sapphire (Al2O3), Zr(Al)–F(O) complex, global-minimum configuration found for each charge state by r2SCAN (remark: the supercell may bias an open shell's anisotropy; not checked against measurements) -> gradient of formation energy against tensile biaxial strain, (001) plane, charge +1, p-type limit (E_F at VBM) -252 meV/%, minimum ∂E_form/∂ε over orientations, uniaxial tension along [100] with lateral relaxation, charge state +1, Fermi level at E_v -127 meV/%, upper limit over orientations of the formation energy vs. tensile strain slope, uniaxial stress along [100], charge +1, Fermi energy at the valence band edge -57 meV/%